Calculated properties

Compound & Symmetry & Case & Method & Remark & Surface energy [J/m²] & measured \\
\hline
LaLuO3 & P21/m & (010) surface, 5.6 Å film & MACE-MPA-0 (machine-learned potential) & - & 1.23 & - \\
B2 AlRu & Pm-3m & (110) surface, 6.4 Å film & PBE & - & 2.24 & - \\
K3P & P63/mmc & (0001) surface, 9.7 Å film & PBEsol & doubtful: it includes the strain energy of another functional's geometry & 0.20 & - \\
ZnSiN2 & R3m & (11-20) surface, 7.7 Å film & PBE & - & 0.99 & - \\
hcp Pt & P63/mmc & (11-20) surface, 4.1 Å film & PW91 & doubtful: it includes the strain energy of another functional's geometry & 1.96 & Pt (Fm-3m): mean surface energy 2.28 J/m² (polycrystal) \\
Bi2Se & P-3m1 & (10-10) surface, 3.6 Å film & r2SCAN+D3(BJ)-ATM & doubtful: it includes the strain energy of another functional's geometry & 0.43 & - \\
ilmenite-type zinc metatitanate & R-3, rhombohedral & (0001)-oriented surface, film thickness 9.2 Å & PW91 & doubtful: it includes the strain energy of another functional's geometry & 0.55 & - \\
CoCu & P-6m2, hexagonal & (11-20)-oriented surface, film thickness 9.9 Å & MEAM (force field) & - & 1.69 & - \\
ScSnSe2I & I-4m2, tetragonal & (100)-oriented surface, film thickness 6.8 Å & PET-OMat-S (machine-learned potential) & - & 0.25 & - \\
Ga4AlP5 & Imm2, orthorhombic & (100)-oriented surface, film thickness 3.9 Å & PBE & - & 0.61 & - \\
sodium chloride & - & (110)-oriented surface, film thickness 21.8 Å & MACE-MPA-0 (machine-learned potential) & - & 0.36 & NaCl (Fm-3m): surface energy 0.3 J/m² (single crystal) \\
γ-copper(I) bromide & F-43m, cubic & (110)-oriented surface, film thickness 8.1 Å & revPBE & doubtful: it includes the strain energy of another functional's geometry & -0.08 & - \\
MgHf2O5 & Cmcm, orthorhombic & (001)-oriented surface, film thickness 5.2 Å & PBE & doubtful: it includes the strain energy of another functional's geometry & 1.80 & - \\
Al2AsSb & Cm, monoclinic & (010)-oriented surface, film thickness 10.6 Å & LDA & doubtful: it includes the strain energy of another functional's geometry & 0.69 & - \\
hafnia & Pca2_1, orthorhombic & (010)-oriented surface, film thickness 10.0 Å & r²SCAN & - & 2.15 & - \\
Cs2TiBrICl4 & I4mm, tetragonal & (100)-oriented surface, film thickness 3.7 Å & PET-OMat-S (machine-learned potential) & - & 0.08 & - \\
LuCuNI & P3m1, trigonal & (11-20)-oriented surface, film thickness 7.4 Å & PBEsol & - & 0.70 & - \\
Be3ZnSTeSe2 & Cm & (010) surface, 3.8 Å film & PBE & - & 0.59 & - \\
InAlS3 & R-3 & (10-10) surface, 5.5 Å film & PBE & - & 0.18 & - \\
Al2PAs & R3m & (11-20) surface, 9.9 Å film & PW91 & doubtful: it includes the strain energy of another functional's geometry & 0.84 & - \\
Li2MgZrO4 & I-4m2, tetragonal & (100)-oriented surface, film thickness 8.4 Å & r²SCAN & - & 1.00 & - \\
InGa2AlP4 & Cm & (010) surface, 5.9 Å film & r²SCAN & - & 0.83 & - \\
ZrWC2 & P-6m2 & (11-20) surface, 6.2 Å film & PET-OMat-S (machine-learned potential) & - & 2.97 & - \\
rock-salt ScN & Fm-3m & (110) surface, 11.2 Å film & RPBE & doubtful: it includes the strain energy of another functional's geometry & 2.50 & - \\
W2Ni & I4/mmm, tetragonal & (100)-oriented surface, film thickness 8.0 Å & PBEsol & - & 3.04 & - \\
zincblende magnesium selenide & - & (110)-oriented surface, film thickness 6.3 Å & rSCAN & doubtful: it includes the strain energy of another functional's geometry & 0.55 & - \\
GdFeO3-type lanthanum titanium trioxide & - & (001)-oriented surface, film thickness 11.0 Å & SevenNet-l3i5 (machine-learned potential) & - & 0.88 & - \\
Rb2SnO2 & P212121 & (100) surface, 8.8 Å film & PBE & - & 0.20 & - \\
CaBi2 & Cmcm, orthorhombic & (001)-oriented surface, film thickness 6.8 Å & rSCAN & doubtful: it includes the strain energy of another functional's geometry & 0.60 & - \\
orthorhombic CaTiO3 & Pnma & (001) surface, 5.3 Å film & PBE & doubtful: it includes the strain energy of another functional's geometry & 0.85 & - \\
TiNbO4 & Cmmm, orthorhombic & (100)-oriented surface, film thickness 6.6 Å & r²SCAN & doubtful: it includes the strain energy of another functional's geometry & 0.62 & - \\
FeCo4 & I4/mmm, tetragonal & (110)-oriented surface, film thickness 6.9 Å & revPBE & doubtful: it includes the strain energy of another functional's geometry & 2.49 & - \\